Computed values

crystal  space group  case  theory  remark  result  measured
Ge2N2O  Cmc21  Re incorporated on the Ge sublattice, 25% Re substitution  evGW@r²SCAN  doubtful  calculated widest gap near the Fermi level 1.778 eV  -
Ca5SrO6  C2/m  (010) surface plane, film 15.4 angstroms in thickness  BLYP+D3(BJ)  -  calculated band gap 2.5 eV  -
wurtzite ZnS  -  -  TPSSh  -  calculated widest gap near the Fermi level 3.064 eV; calculated gap between filled and empty levels 3.064 eV  band gap = 3.91 eV (2H, 2 K, gap at Gamma)
ZnTi10Sb5  C2  neutral Ti-on-Sb antisite defect (next to 10 Ti), 32-site supercell  HSE06  doubtful: the average over energy may be far from the value at the Fermi level itself, and can even change the other way  density of states within about 0.4 eV of the Fermi level 0.566 states/eV per atom  -
AlGa2PSb2  P1  neutral Al-on-Ga antisite defect (site 3 of 4), 36-atom supercell, referenced to the pure elements  PBEsol  -  formation energy -0.2 eV  -
PdPt3Fe4  P-1  -  HSE06  -  calculated band gap 0.0 eV  -
MgCaSb  I4/mmm  -  HSE06  doubtful: it includes the strain energy of another functional's geometry  formation energy -0.8 eV/atom  -
Gd2SrO4  Fd-3m  neutral vacant Gd site, 28-site supercell  PBEsol  -  net spin moment of the cell 46 μB; largest spin moment on one atom 6.819 μB  -
FrRb2TaTe4  I-42m  (100) surface, 8.7 Å film  HSE06  -  ionization potential 5.2 eV  -
InIr2Ti  P4/mmm  (110) surface plane, film 8.4 angstroms in thickness  MACE-MPA-0 (machine-learned potential)  -  surface energy 1.5 J/m2  -
GaIn2Zr  I4/mmm  neutral vacant Ga site, 36-atom supercell, referenced to the pure elements  PBEsol  -  formation energy 2.1 eV  -
ErS  Fm-3m  -  PBEsol  not the ground state  density of states within about 0.4 eV of the Fermi level 3.046 states/eV per atom; spin polarisation near the Fermi level -93.32 %; largest spin moment on one atom 2.336 μB  -